{"formula": "amorphous Al₂O₃ bearing 7.2 fluorine atoms per square nanometer", "case": "surface O atom (bonded to 3 Al; 2.4 Å below the adsorbate-free surface's top heavy atom) beside intact adsorbed MgCp2, surface coverage 0.90 nm⁻²", "xc": "r2SCAN on r2SCAN+rVV10 geometries", "remark": "one small patch, and a learned potential made the glass; the surface is metastable, as it has a lower form; partly dissociated, with a bond stretched by over 18%; a bond of the surface opens", "ground-state partial charge on O from Bader analysis [e]": -1.65, "atoms-in-molecules (AIM) charge on O with the core vacancy present and its charge counted [e]": -0.93}
{"formula": "hydroxylated α-cristobalite SiO₂(101) (single silanols, 4.9 OH/nm²)", "case": "reaction O-Y(MeCp)2* + H2O → O-Y(MeCp)(OH)* + MeCpH (co-reactant's ligand exchange; following O-H* + Y(MeCp)3 → O-Y(MeCp)2* + MeCpH; the grafted Y is bonded to one O and one OH of the surface), 1.63 nm² supercell", "xc": "r2SCAN+rVV10", "remark": "not checked against measurements", "ΔE from infinitely separated reactants to infinitely separated products [eV]": 0.81, "reaction energy ΔE at the best site sampled, with reactants and products at infinite separation [eV]": -0.03, "net energy change for adsorption plus surface reaction, starting from separated reactants and excluding product desorption [eV]": -0.48, "desorption energy of the gas-phase product [eV]": 1.29}